compound, space group, case, functional, result
LaVS4, "I41/a, tetragonal", -, DFT (r2SCAN), c13 50.62 GPa; c33 84.86 GPa; c44 19.17 GPa; ν_VRH 0.376; longitudinal wave speed c_L in a polycrystal 4.851 km/s; polycrystalline transverse sound velocity 2.163 km/s
MnCo2PtNi4, P4/mmm, -, DFT (PBEsol), c13 161.0 GPa; c33 310.7 GPa; c44 143.3 GPa; highest spin moment of any atom 2.863 μ_B; ν_VRH 0.290; longitudinal wave speed c_L in a polycrystal 5.600 km/s
VW3Se7Te, "P3m1, trigonal", -, rVV10, c13 13.57 GPa; c33 54.87 GPa; c44 12.71 GPa; highest spin moment of any atom 0.818 μ_B; ν_VRH 0.246
ordered Al0.8Ga0.2N, "I-4, tetragonal", -, DFT (r2SCAN), c13 161.0 GPa; c33 305.5 GPa; c44 189.5 GPa; ν_VRH 0.245; empirically estimated Vickers hardness 19.33 GPa; longitudinal wave speed c_L in a polycrystal 9.893 km/s
Hf3SSe5, "P31m, trigonal", -, vdW-DF2, c13 7.93 GPa; c33 28.80 GPa; c44 6.25 GPa; ν_VRH 0.243
ordered Zr0.5Ti0.5NiSi, "P-4m2, tetragonal", -, N12, c13 109.1 GPa; c33 284.8 GPa; c44 84.22 GPa; ν_VRH 0.278; longitudinal wave speed c_L in a polycrystal 6.984 km/s; polycrystalline transverse sound velocity 3.871 km/s
B4P3Bi, "I-42m, tetragonal", -, SOGGA11, c13 82.33 GPa; c33 277.1 GPa; c44 144.4 GPa; ν_VRH 0.170; longitudinal wave speed c_L in a polycrystal 7.576 km/s; polycrystalline transverse sound velocity 4.775 km/s
ordered GaTe0.5Se0.5, "P63mc, hexagonal", -, rev-vdW-DF2, c13 10.17 GPa; c33 33.49 GPa; c44 8.35 GPa; ν_VRH 0.250
VNi2Ga, P4/mmm, -, DFT (PBEsol), c13 180.1 GPa; c33 246.8 GPa; c44 127.7 GPa; ν_VRH 0.332; longitudinal wave speed c_L in a polycrystal 5.953 km/s; polycrystalline transverse sound velocity 2.988 km/s
ZnTiN2, P3m1, -, DFT (PBEsol), c13 116.0 GPa; c33 426.5 GPa; c44 46.36 GPa; ν_VRH 0.376; longitudinal wave speed c_L in a polycrystal 7.203 km/s; polycrystalline transverse sound velocity 3.211 km/s
TaPd2Ni, "I4/mmm, tetragonal", -, HISS, c13 183.3 GPa; c33 370.1 GPa; c44 123.4 GPa; ν_VRH 0.314; longitudinal wave speed c_L in a polycrystal 5.343 km/s; polycrystalline transverse sound velocity 2.782 km/s
Gd2Ni2In, P4/mbm, -, DFT (r2SCAN), c13 68.95 GPa; c33 108.7 GPa; c44 44.89 GPa; highest spin moment of any atom 7.130 μ_B; ν_VRH 0.317; longitudinal wave speed c_L in a polycrystal 3.816 km/s
CdSnTe2, "P4/mmm, tetragonal", on the lattice of PbSnTe2, DFT (PBEsol), c13 13.46 GPa; c33 61.42 GPa; c44 15.02 GPa; ν_VRH 0.243; longitudinal wave speed c_L in a polycrystal 2.928 km/s; polycrystalline transverse sound velocity 1.706 km/s
MgPb3Sn2Te6, P3m1, -, DFT (r2SCAN), c13 32.35 GPa; c33 68.31 GPa; c44 35.30 GPa; ν_VRH 0.260; longitudinal wave speed c_L in a polycrystal 3.330 km/s; polycrystalline transverse sound velocity 1.897 km/s
Ti2ScN, "R-3m, rhombohedral", on the lattice of Ti2GaN, DFT (PBEsol), c13 112.8 GPa; c33 284.3 GPa; c44 44.53 GPa; ν_VRH 0.324; longitudinal wave speed c_L in a polycrystal 7.438 km/s; polycrystalline transverse sound velocity 3.798 km/s
SrCa2As2, "P-3m1, trigonal", -, DFT (r2SCAN), c13 26.98 GPa; c33 49.38 GPa; c44 32.66 GPa; ν_VRH 0.257; longitudinal wave speed c_L in a polycrystal 4.541 km/s; polycrystalline transverse sound velocity 2.597 km/s
CuAl3P2Te2, "P-4m2, tetragonal", -, PBEsol+U+SOC, c13 54.44 GPa; c33 96.30 GPa; c44 39.77 GPa; ν_VRH 0.300; longitudinal wave speed c_L in a polycrystal 5.256 km/s; polycrystalline transverse sound velocity 2.809 km/s
InMoIr2, "P4/mmm, tetragonal", -, DFT (PBEsol), c13 173.8 GPa; c33 361.1 GPa; c44 102.0 GPa; ν_VRH 0.301; longitudinal wave speed c_L in a polycrystal 5.012 km/s; polycrystalline transverse sound velocity 2.675 km/s
VNi6Ge6, "P6/mmm, hexagonal", -, DFT (PBEsol), c13 112.3 GPa; c33 376.0 GPa; c44 77.96 GPa; highest spin moment of any atom 1.418 μ_B; ν_VRH 0.300; longitudinal wave speed c_L in a polycrystal 5.699 km/s
KTaSe2, P63/mmc, -, optB88-vdW, c13 32.75 GPa; c33 128.0 GPa; c44 40.13 GPa; ν_VRH 0.235; longitudinal wave speed c_L in a polycrystal 4.152 km/s; polycrystalline transverse sound velocity 2.444 km/s
SrLiBi, "P-6m2, hexagonal", -, DFT (r2SCAN), c13 7.00 GPa; c33 67.57 GPa; c44 13.85 GPa; ν_VRH 0.211; longitudinal wave speed c_L in a polycrystal 3.283 km/s; polycrystalline transverse sound velocity 1.988 km/s
Cr2FeGaN, "P4/mmm, tetragonal", -, DFT (LDA), "c13 150.0 GPa; c33 501.2 GPa; c44 120.8 GPa; highest spin moment of any atom 0.950 μ_B; E_MCA (positive: easy axis, negative: easy plane) 0.006 meV atom⁻¹; E_MCA/V (easy axis positive) 0.098 MJ/m³"
TaV3O8, R-3, on the lattice of TaIr3O8, DFT (r2SCAN), c13 169.2 GPa; c33 266.8 GPa; c44 55.01 GPa; highest spin moment of any atom 1.267 μ_B; ν_VRH 0.397; longitudinal wave speed c_L in a polycrystal 6.643 km/s
SiSb4Se7, P-3m1, -, BEEF-vdW, c13 5.93 GPa; c33 11.61 GPa; c44 5.65 GPa; ν_VRH 0.214
CaBeAsH, "P3m1, trigonal", -, DFT (PBEsol), c13 27.28 GPa; c33 98.93 GPa; c44 54.43 GPa; ν_VRH 0.178; longitudinal wave speed c_L in a polycrystal 6.214 km/s; polycrystalline transverse sound velocity 3.889 km/s
LaHfPO6, "P312, trigonal", -, DFT (r2SCAN), c13 100.2 GPa; c33 201.5 GPa; c44 60.16 GPa; ν_VRH 0.324; longitudinal wave speed c_L in a polycrystal 6.253 km/s; polycrystalline transverse sound velocity 3.189 km/s
Ag2InBiI6, R3, -, DFT (PBEsol), c13 10.44 GPa; c33 10.35 GPa; c44 4.92 GPa; ν_VRH 0.343; longitudinal wave speed c_L in a polycrystal 1.834 km/s; polycrystalline transverse sound velocity 0.897 km/s
PbB2ZrO6, R-3, -, DFT (PBEsol), c13 82.35 GPa; c33 106.9 GPa; c44 35.73 GPa; ν_VRH 0.321; longitudinal wave speed c_L in a polycrystal 5.549 km/s; polycrystalline transverse sound velocity 2.850 km/s
V2PdAu, P4/mmm, -, DFT (LDA), c13 173.3 GPa; c33 330.2 GPa; c44 135.5 GPa; ν_VRH 0.311; longitudinal wave speed c_L in a polycrystal 5.485 km/s; polycrystalline transverse sound velocity 2.871 km/s
YTiTaO6, "P-31c, trigonal", -, SOGGA11, c13 80.74 GPa; c33 186.1 GPa; c44 49.64 GPa; ν_VRH 0.302; longitudinal wave speed c_L in a polycrystal 6.198 km/s; polycrystalline transverse sound velocity 3.300 km/s
Ag3TaS3Te, "R3m, rhombohedral", -, DFT (PBEsol), c13 20.45 GPa; c33 33.00 GPa; c44 18.14 GPa; ν_VRH 0.286; longitudinal wave speed c_L in a polycrystal 2.869 km/s; polycrystalline transverse sound velocity 1.570 km/s
TiFeN, "P4/nmm, tetragonal", -, hybrid DFT (HSE06), c13 120.8 GPa; c33 330.8 GPa; c44 129.2 GPa; highest spin moment of any atom 3.060 μ_B; ν_VRH 0.240; longitudinal wave speed c_L in a polycrystal 8.012 km/s